Simulation summary

Formula & System & Functional & Remark & Total infrared stretching intensity before the reaction step, polarised perpendicular to the surface [km/mol] \\
\hline
hydroxylated MgO(111), bridging OH density 13.1/nm² & those unreacted O-H bonds that were held in place (6 per cell) around the step O-H* + HfCl4 → O-HfCl3* + HCl, cell area 0.9 nm² & finite-field PBEsol & not checked against measurements; each bond is taken as a local mode & 14 \\
otherwise H-covered Si(110) & those unreacted Si-H bonds that were held in place (6 per cell) around the step SiCl4(g) → SiCl3* + Cl* (at two bonded surface atoms (bare Si and bare Si)), 1.3 nm² cell & finite-field PBEsol & not checked against measurements; each bond is taken as a local mode & 44 \\